Computed values

Within HSE06 hybrid DFT, ZrHfSi4C6 [Cm] ((001) plane strained biaxially by +2%) is found to have a calculated lowest direct bandgap of 1.244 eV, a reciprocal of the direction-averaged inverse hole effective mass of 0.939 m0, an E(ε) − E(0) of 9.249 meV atom⁻¹ and a half-trace of the in-plane stress tensor (compression negative) of 6.411 GPa.